First-principles data

compound	symmetry	case	theory	remark	result
intermetallic SrScNi2Ga2	P-3m1	in the SrScPt2Ga2 lattice	r2SCAN+rVV10	doubtful: a control may not isolate what it is meant to, or may not be quite as described	density of states within about 0.2 eV of the Fermi level 0.587 states/eV per atom
intermetallic Pd3InSn2	P-6m2	-	SOGGA11	-	density of states within about 0.2 eV of the Fermi level 0.480 states/eV per atom; shear modulus (Hill average) 35.57 GPa; Young's modulus (Hill average) 95.64 GPa; elastic constant C11 151.1 GPa; elastic constant C12 90.92 GPa; elastic constant C13 67.42 GPa
intermetallic Pt2AuSn4	R-3m	-	PBEsol	-	density of states within about 0.2 eV of the Fermi level 0.321 states/eV per atom
NbSn2S6	P-31m	-	MS2	doubtful: a missing or small moment may come from starting with too little spin, or none	density of states within about 0.2 eV of the Fermi level 0.253 states/eV per atom
intermetallic BaPt3Cu2	P6/mmm	uniaxial strain ∥ [0001]: +2.4%	PBEsol	-	density of states within about 0.2 eV of the Fermi level 0.448 states/eV per atom; energy relative to the unstrained cell 4.930 meV/atom; uniaxial stress, positive in tension 4.514 GPa
intermetallic CrCo5	Cmmm	-	LDA	-	density of states within about 0.2 eV of the Fermi level 1.535 states/eV per atom; largest spin moment on one atom 0.003 μB
Ca2LaInSi (calcium lanthanum indium silicide)	I4mm	-1% isotropic strain within the (001) plane	r2SCAN+rVV10	-	density of states within about 0.2 eV of the Fermi level 0.927 states/eV per atom
Cu2RhAl3	P4/mmm	on the lattice of Ru2RhAl3	PBEsol	-	density of states within about 0.2 eV of the Fermi level 0.329 states/eV per atom
RbSmO2 (rubidium samarium oxide)	R-3m	uniaxial strain ∥ [0001]: -0.75%	r2SCAN	-	density of states within about 0.2 eV of the Fermi level 1.321 states/eV per atom; mean Fermi velocity 0.246 10⁵ m/s; spin polarisation near the Fermi level 100 %; largest spin moment on one atom 4.882 μB
intermetallic PdCu4Ag2In2	C2/m	-	SOGGA	-	density of states within about 0.2 eV of the Fermi level 0.329 states/eV per atom
intermetallic AgZnGa2	Cmcm	-	r2SCAN+SOC	-	density of states within about 0.2 eV of the Fermi level 0.276 states/eV per atom
tetragonal diplatinum silicide	-	+1.2% isotropic strain within the (100) plane	r2SCAN+D3(BJ)-ATM+SOC	-	density of states within about 0.2 eV of the Fermi level 0.247 states/eV per atom; mean Fermi velocity 10.16 10⁵ m/s; energy relative to the unstrained cell 3.523 meV/atom; mean in-plane stress, positive in tension 2.903 GPa